Simulation summary

Ca5Ni9P7 (space group P-6) was studied in GGA-PBE, where its cell volume per atom equals 15.5 Å³/atom.